Within PBEsol, Zr2VN3 (Immm) is found to have a calculated VBM–CBM gap of 0.0 eV.
In₃Se (R3̄m) was studied in HSE06, where its calculated VBM–CBM gap equals 0.0 eV.
Within HSE06, the (11-20) surface of PdAgSn2 (P-3m1) (10.4 Å film) is found to have a calculated VBM–CBM gap of 0.0 eV.
Au₂GeBi₂(001) (P1̄) (film thickness 9.0 Å) was studied in r²SCAN, where its calculated VBM–CBM gap equals 0.0 eV.
Within HSE06, Co₂NiAl₃ (P4/mmm) is found to have a calculated VBM–CBM gap of 0.0 eV.
BaAgP (P6₃/mmc) was studied in r²SCAN, where its calculated VBM–CBM gap equals 0.4 eV.
Pd₄Au₃In₂(100) (C2/m) (film thickness 8.3 Å) was studied in HSE06, where its calculated VBM–CBM gap equals 0.0 eV.
Within LDA, Nb3CrAl2C2 (P3m1) is found to have a calculated VBM–CBM gap of 0.0 eV.